Calculated properties

When Hg incorporated on the Sn sublattice (Hg_Sn) in tetragonal rutile stannic oxide (charge 0, spin 1, about D2h symmetry, nucleus: Sn with 6 O at 2.05 to 2.07 Å, 3.75 Å from the atom with the most spin, mean of 4 alike) is calculated with HSE06 hybrid DFT (remark: the isotropic part lacks core polarization), the isotropic ¹¹⁹Sn hyperfine coupling a is 53.3 MHz and the axial ¹¹⁹Sn hyperfine coupling b (A∥ = a + 2b) is -1.57 MHz.